First-principles data

crystal	space group	case	theory	remark	energy of formation [eV]
LaZn$_4$	Cmcm	neutral Zn vacancy (V$_{Zn}$) (site 3 of 3), 30-site supercell, μ_Zn at the Zn-rich limit	r²SCAN	-	1.3
Ga$_4$PAs$_2$Sb	Pm	neutral antisite Sb on the As sublattice (Sb$_{As}$) (site 1 of 2), 32-atom cell, chemical potentials of the pure elements	LDA	doubtful: it includes the strain energy of another functional's geometry	0.4
Ga$_2$AlAs$_2$Sb	Pm	neutral Al vacancy (V$_{Al}$) (next to 3 As and 1 Sb), 24-atom cell, chemical potentials of the pure elements	PET-OMat-S (machine-learned potential)	-	2.9
Ca$_2$Ir$_4$ZnGa$_3$	P$\bar{4}$m2	neutral antisite Zn on the Ca sublattice (Zn$_{Ca}$), 30-atom cell, chemical potentials of the pure elements	HSE06	doubtful: it includes the strain energy of another functional's geometry	2.4
Pb$_8$SSe$_6$Te	Cmmm	neutral Pb vacancy (V$_{Pb}$) (next to 1 S and 5 Se), 32-atom cell, chemical potentials of the pure elements	r2SCAN-L	doubtful: it includes the strain energy of another functional's geometry	2.5
TiPt$_3$Si$_3$Ge	Pm	neutral antisite Ge on the Si sublattice (Ge$_{Si}$) (next to 5 Pt, 2 Si and 1 Ti), 32-atom cell, chemical potentials of the pure elements	PBEsol	-	0.5
HfPt$_2$NiSi$_4$	Pm	neutral antisite Hf on the Ni sublattice (Hf$_{Ni}$), 32-atom cell, chemical potentials of the pure elements	MACE-MPA-0 (machine-learned potential)	-	0.2
Al$_4$P$_2$AsSb	I$\bar{4}$	neutral P vacancy (V$_{P}$) (site 1 of 2), 40-atom cell, chemical potentials of the pure elements	HSE06	doubtful: it includes the strain energy of another functional's geometry	3.8
ZrTiCu2Si4	P4mm	neutral Ti vacancy, 32-atom cell, from the pure elements	PET-OMAD-S (machine-learned potential)	-	3.4
In7GaP7Sb	Cm	neutral P interstitial, 32-atom cell, from the pure elements	r2SCAN+SOC	doubtful: it includes the strain energy of another functional's geometry	2.5
Au$_5$GaSn$_4$	P1	neutral antisite Sn on the Au sublattice (Sn$_{Au}$) (site 5 of 5), 30-atom cell, chemical potentials of the pure elements	r2SCAN+rVV10	doubtful: it includes the strain energy of another functional's geometry	0.6
Ta$_{13}$W$_3$	Amm2	neutral interstitial H atom (H$_{i}$), 32-site supercell, μ_W at the W-rich limit	MACE-MPA-0 (machine-learned potential)	-	-0.5
In$_8$P$_3$As$_4$Sb	R3m	neutral interstitial Cu atom (Cu$_{i}$), 48-atom cell, chemical potentials of the pure elements	SevenNet-0 (machine-learned potential)	-	0.7
ScPoBr	Pmmn	neutral antisite Po on the Br sublattice (Po$_{Br}$), 24-atom cell, chemical potentials of the pure elements	HSE06+D3(BJ)	doubtful: it includes the strain energy of another functional's geometry	2.7
hexagonal AgNiO$_2$	P6$_3$/mmc	neutral O vacancy (V$_{O}$), 32-atom cell, chemical potentials of the pure elements	r2SCAN+rVV10	doubtful: it includes the strain energy of another functional's geometry	2.3
Au3Ag7In2	P3m1	neutral In vacancy (next to 6 Ag and 6 In), 48-atom cell, from the pure elements	SG4	doubtful: it includes the strain energy of another functional's geometry	0.3